Hf₆CNO (space group P312); r2SCAN (remark: without LO-TO splitting); highest zone-center phonon: 602 cm-1
Ca5MgS6 (space group C2/m); M06; calculated smallest direct gap: 5.133 eV